Simulation summary

DFT-r2SCAN predicts that CuCNTe [P63mc] has a direction-averaged hole mass m_h (harmonic mean) of 0.378 mₑ.
DFT-r2SCAN predicts that Ca2VAsO7 [Cm] (+1% [100] uniaxial strain, lateral dimensions fixed) has an E(ε) − E(0) of 0.693 meV/atom and a uniaxial stress (tension positive) of 1.519 GPa.
DFT-PBEsol gives Mg2AuNi [P4/mmm] a near-Fermi-level density of states (DOS, window half-width ≈ 0.2 eV) of 0.460 states/eV per atom, an average Fermi velocity of 6.972 10⁵ m/s, a G_VRH of 28.76 GPa, an aggregate Young's modulus Y (VRH) of 78.34 GPa, an elastic modulus C11 of 147.6 GPa and an elastic modulus C12 of 39.56 GPa.
HISS gives AgTeF6 [Fm-3m] (remark: without LO-TO splitting) a highest-frequency Γ mode without LO–TO splitting of 529 cm-1.
AM05+SOC gives the Rh-Cu compound Rh2Cu3 [R-3m] (with the lattice vectors of Au2Cu3) a near-Fermi-level density of states (DOS, window half-width ≈ 0.2 eV) of 1.182 states/eV per atom, a largest single-site spin moment (m_max) of 0.817 μB and a highest atom-resolved orbital moment m_L in absolute value of 0.129 μB.
HSE03 predicts that GeSi3 [P-4m2] (at 1.5 GPa) has a computed bandgap of 0.76 eV.
r2SCAN-L gives HgZn3S3Te [P3m1] a V/N of 23.2 Å3/atom.
DFT-PBEsol gives B3N2P [I-4m2] an elastic modulus C33 of 567.3 GPa, an elastic modulus C44 of 292.5 GPa, an isotropic Poisson ratio (VRH) of 0.147, an empirically predicted hardness H_V of 38.15 GPa, a polycrystalline P-wave velocity of 13.54 km/s and a polycrystalline transverse sound velocity of 8.711 km/s.
DFT-PBEsol gives the Ti-Nb-Co-Pd compound Ti6Nb4CoPd [I4/mmm] (ε_biax = +0.5% in the (110) plane) a near-Fermi-level density of states (DOS, window half-width ≈ 0.4 eV) of 1.260 states/eV per atom, an E(ε) − E(0) of 0.227 meV/atom and an avg. in-plane stress (+ = tension) of 0.543 GPa.
DFT-r2SCAN predicts that Ir4As4TeSe3 [R3] has a computed bandgap of 1.36 eV.
SCAN predicts that CsNaTe (cesium sodium telluride) [P-6m2] has a formation enthalpy of -1.10 eV atom⁻¹.
DFT-PBEsol gives CdPt5As [P4/mmm] a near-Fermi-level density of states (DOS, window half-width ≈ 0.2 eV) of 0.456 states/eV per atom.